Within RPBE on rescaled r2SCAN geometries (VASP), Ca_Au at the (111) CTB in gold in Fm-3m (ΔE = E(site) − E(bulk site)) (remark: not checked against measurements) is found to have an E_seg (hexagonal stacking, 0.0 Å from the fault midplane) of -0.026 eV and an E_seg (cubic stacking, 2.4 Å from the fault midplane) of -0.023 eV.
Within ωB97X-D3(BJ), the reactant complex of the gas-phase ligand exchange Ti(CH3)2Cp2 + AlCl3 → Ti(CH3)2CpCl + AlCpCl2 (spin singlet) is found to have an Al-C bond distance (bond that forms during the reaction) of 4.30 Å and a bond order (Mayer) of the Al–C bond formed on going from reactants to products of 0.00.
Within HSE06 on r2SCAN geometries, a Zn atom (neighbours O at 1.94, 1.98, 2.00 and 2.09 Å; nearest metal Zn at 3.26 Å; 4.59 Å from the defect) at an O vacancy holding one H (charge 0; as H on metal; the missing O was bonded to 2 Ga and 1 Zn; nearest metals Ga at 2.1 Å, Ga at 2.5 Å, Zn at 2.7 Å, Ga at 3.4 Å and In at 3.4 Å) in amorphous InGaZnO4 of low density (5.24 g/cm³) (remark: a learned potential made the glass; this form is never the stable one in HSE06) is found to have a l = 0 component of the spin population in the atom's PAW augmentation sphere of 0.004 electrons, a p-electron spin moment of the atom within its PAW sphere of 0.003 electrons and a d-projected spin population within the atomic PAW sphere of 0.002 electrons.
a regular O atom (as a self-trapping site) near the interface of amorphous HfO2 on amorphous InGaZn4O7 (a-InGaZn4O7 side, 2.3 Å from interface 2, local coordination 1 Ga + 1 In + 1 Zn) was studied in HSE06 hybrid DFT (remark: one site in one model; shallow levels aren't counted; a stable charge may be missing), where its only stable charge state within the gap of amorphous InGaZn4O7 equals 0.00 e.
OH⁻-induced cleavage of the Si-C bond of SiF3-CH2Cl in water (cluster model of an as-deposited or plasma-treated low-k film) (extra explicit waters: 3, etchant: 1 M, mechanism: associative) was studied in DLPNO-CCSD(T)/CBS//B3LYP-D4 plus ωB97M-V/SMD solvation (remark: this method missed its lab check), where its complexation free energy at 25 °C (reactant complex minus separated reactants) equals 33.5 kJ mol⁻¹, its relative Gibbs energy of intermediate 1 (adduct, 25 °C, separated reactants = 0) equals -67.0 kJ mol⁻¹, its Gibbs free energy of TS2 (Si–O bond formation) relative to the separated reactants at 25 °C equals -33.2 kJ mol⁻¹, its Gibbs energy ΔG of the 2nd intermediate (addition complex) relative to the infinitely separated reactants at 25 °C equals -35.4 kJ mol⁻¹, its TS3 ΔG relative to infinitely separated reactants, Si-C cleavage and H transfer, 25 °C equals 67.5 kJ mol⁻¹ and its Gibbs free energy change from the separated reactants to the product complex at 25 °C equals -173.1 kJ mol⁻¹.
Within r2SCAN meta-GGA, Mo substituting for Al at the (112)[1-10] symmetric tilt grain boundary in θ-CuAl2 (substituting on the most open Al site, one solute atom per 0.83 nm²) (remark: not checked against measurements) is found to have an impurity segregation energy with respect to a substitutional lattice site in bulk CuAl2 (negative if bound) of -0.16 eV.
Within r2SCAN-D4//ωB97X-D3(BJ), the gas-phase ligand exchange SiHCl3 + Ga(CH3)3 → SiHCl2CH3 + Ga(CH3)2Cl (remark: not checked against measurements) is found to have a Δ_rH(298 K) of -73.4 kJ mol⁻¹.
Within ωB97X-D3(BJ), the gas-phase ligand exchange RhCl(PF3)2 + SiH(CH3)3 → RhH(PF3)2 + SiCl(CH3)3 is found to have a length of the newly formed Rh–H bond in the first product of 1.63 Å, a Mayer's bond order for the new rhodium-hydrogen bond in the first-listed product of 0.71, a Hirshfeld stockholder charge on the first product's rhodium atom of 0.07 e, a length of the new silicon–chlorine bond in the second reaction product of 2.08 Å, a MBO of the newly formed Si–Cl bond in product 2 of 1.09 and a Hirshfeld charge on Si in the second product of 0.39 e.